First-principles data

Compound & System & Theory & Remark & Result \\
\hline
amorphous In-Zn-O with In:Zn = 1:2 & O atom (bonded to 3 In and 1 Zn; 3.23 Å from the defect) at an O vacancy holding two H (charge +2; as one H on metal and a hydroxyl; the missing O was bonded to 2 In and 2 Zn; nearest metals Zn at 1.9 Å, In at 2.4 Å, Zn at 2.7 Å, In at 2.7 Å and Zn at 3.1 Å) & LAK on r2SCAN geometries & such values missed their lab check; a learned potential made the glass & ¹⁷O C_Q -1.96 MHz \\
amorphous In-Ga-O with In:Ga = 2:1 & O atom (bonded to 3 In and 1 Ga at 1.85 to 2.28 Å), quenched, defect-free, sample ID 6 & r2SCAN & such values missed their lab check; a learned potential made the glass & ¹⁷O C_Q -3.15 MHz; quadrupole asymmetry parameter η 0.69 \\
amorphous In-Ga-Zn oxide (In:Ga:Zn = 2:3:1) & O atom (bonded to 1 In and 2 Ga; 3.34 Å from the defect) at interstitial H (charge +1; as a hydroxyl; nearest metals Ga at 2.4 Å, Ga at 2.7 Å, Ga at 2.7 Å, Ga at 3.4 Å and In at 3.5 Å) & HSE06 on r2SCAN geometries & such values missed their lab check; a learned potential made the glass & ¹⁷O C_Q 6.15 MHz \\
amorphous indium gallium zinc oxide with an atomic ratio of In:Ga:Zn = 1:4:1 & O atom (bonded to 1 In, 1 Ga and 1 Zn; 2.44 Å from the defect) at interstitial H (charge -1; as H on metal; nearest metals Zn at 1.7 Å, In at 1.8 Å, Ga at 2.8 Å, Ga at 2.9 Å and Ga at 3.4 Å) & r2SCAN & such values missed their lab check; a learned potential made the glass; usually not the lowest form at this charge; the sign means little, as η is near 1 & ¹⁷O C_Q -3.73 MHz; quadrupole asymmetry parameter η 0.96 \\
amorphous indium gallium zinc oxide with an atomic ratio of In:Ga:Zn = 1:2:1 & O atom (bonded to 1 In, 1 Ga and 2 Zn; to 1 In, 1 Ga and 1 Zn without the defect; 3.91 Å from the defect) at an O vacancy holding two H (charge 0; as two H on metals; the missing O was bonded to 2 Ga and 1 Zn; nearest metals Ga at 1.7 Å, Zn at 2.6 Å, Ga at 2.6 Å, Ga at 3.1 Å and Ga at 3.1 Å) & LAK on r2SCAN geometries & such values missed their lab check; a learned potential made the glass; includes a lasting rearrangement of the glass & ¹⁷O C_Q 4.26 MHz \\
amorphous In-Ga-O with In:Ga = 1:2 & O atom (bonded to 1 In and 2 Ga at 1.79 to 2.12 Å), quenched, defect-free, sample ID 7 & HSE06 on r2SCAN geometries & such values missed their lab check; a learned potential made the glass & ¹⁷O C_Q 5.23 MHz \\
amorphous In-Ga-O with In:Ga = 1:5 & O atom (bonded to 3 Ga; 3.62 Å from the defect) at interstitial H (charge -1; as a hydroxyl; nearest metals Ga at 2.4 Å, Ga at 2.5 Å, In at 2.6 Å, Ga at 3.0 Å and Ga at 3.1 Å) & HSE06 on r2SCAN geometries & such values missed their lab check; a learned potential made the glass; metals trap two of the electrons, and in HSE06 such forms are almost never as stable as charge +1 & ¹⁷O C_Q 4.74 MHz \\
amorphous indium gallium zinc oxide with an atomic ratio of In:Ga:Zn = 10:1:1 & O atom (bonded to 4 In; to 3 In and 1 Ga without the defect; 3.39 Å from the defect) at an O vacancy with one H 2.5 Å away (charge -1; as H on metal; the missing O was bonded to 3 In and 1 Ga; the metals nearest to the vacant site are Ga at 1.6 Å, In at 2.1 Å, In at 2.2 Å, In at 2.4 Å and In at 3.6 Å) & LAK on r2SCAN geometries & such values missed their lab check; a learned potential made the glass; the structure isn't a minimum in HSE06; metals trap two of the electrons, and in HSE06 such forms are almost never as stable as charge +1 & ¹⁷O C_Q -1.73 MHz \\